## the gas-phase dissociative ionization e⁻ + C(OH)2 → C(OH)⁺ + OH + 2 e⁻
B2GP-PLYP-D3(BJ)//ωB97X-D3(BJ) results
remark: not checked against measurements
thermochemical reaction threshold ΔE(0 K): 12.59 eV